{"compound": "C in place of O near the interface of amorphous SiO2 atop amorphous InGaZnO4 in model 2", "system": "a-InGaZnO4 side of interface 1, d = 6.6 Å", "method": "r2SCAN", "remark": "one site in one model; one charge is only metastable; the glass itself may hold the carrier; includes a wider rearrangement of the stack; an unsure charge correction; the same calculation in HSE06 missed its lab check", "+4/-2 CTL referenced to the VBM of amorphous InGaZnO4 [eV]": 1.73}
{"compound": "O vacancy with added Se near the amorphous Al2O3/amorphous InGaZnO4 interface", "system": "a-Al2O3 side of interface 1, d = 0.6 Å", "method": "r2SCAN", "remark": "one site in one model; includes a wider rearrangement of the stack; the same calculation in HSE06 missed its lab check", "+2/0 CTL referenced to the VBM of amorphous InGaZnO4 [eV]": 1.35}